Calculated properties

| Compound | Space group | System | Method | Remark | Result |
|---|---|---|---|---|---|
| B2NP | Pmc21 | (110) surface, 5.0 Å film | SCAN | - | EA 3.02 eV |
| hexagonal Co$_{3}$CeB$_{2}$ | No. 191 | neutral point defect V$_{Co}$, 36-site supercell | N12 | - | near-Fermi-level density of states (DOS, window half-width ≈ 0.4 eV) 1.042 states/eV per atom |
| WMoSe2Te2 | P-3m1 | Br substituting for Te (site 2 of 2), 1 in 16 | HSE06+D3(BJ) | doubtful: it includes the strain energy of another functional's geometry | energy of substitution 0.33 eV |
| orthorhombic GaKH$_{2}$ | No. 63 | (001) slab, 4.5 Å thick film | LDA | doubtful: it includes the strain energy of another functional's geometry | surface energy 0.53 J m⁻² |
| monoclinic ordered Cd$_{0.4}$Zn$_{0.6}$Se$_{0.4}$Te$_{0.6}$ | No. 8 | (010) slab, 4.3 Å thick film | r2SCAN | - | VBM depth below vacuum 5.74 eV |
| Cd2Zn3STe4 | Cm | - | r2SCAN | - | lattice parameter a 7.522 angstrom; unit cell dimension b 4.343 angstrom; cell length c 18.08 angstrom |
| trigonal Ga$_{3}$Rh$_{2}$Ru | No. 164 | - | r2SCAN | - | enthalpy of formation -0.64 eV per atom |
| monoclinic ordered PtS$_{0.5}$Te$_{1.5}$ | No. 12 | 2D sheet, 1L | r²SCAN+D3(BJ) | - | average nearest-neighbour interatomic distance 2.546 angstrom; z$_{max}$ − z$_{min}$ of the atomic positions 3.531 angstrom; lattice parameter a 3.851 angstrom; unit cell dimension b 13.23 angstrom |